Calculated properties

SrAgGaF6 (P-31c, No. 163); DFT-r2SCAN; computed band gap 3.0 eV
HfNb2In (Imm2, No. 44); DFT-r2SCAN; average Bader volume per Hf atom 16.9 Å3; average Bader volume per Nb atom 19.8 Å3; average Bader volume per In atom 22.4 Å3
Ca2LaVN4 (Pmn21, No. 31); r²SCAN shifted to the HSE06 gap; refractive index along the a axis at 589 nm 2.66; RI at 589 nm (along b) 2.57; refractive index along the c axis at 589 nm 2.53
C36H44 (P-1, No. 2); r²SCAN+rVV10; C24 -0.6 GPa; C25 1.1 GPa; C26 0.9 GPa; C34 1.8 GPa; C35 -1.7 GPa; C36 -0.2 GPa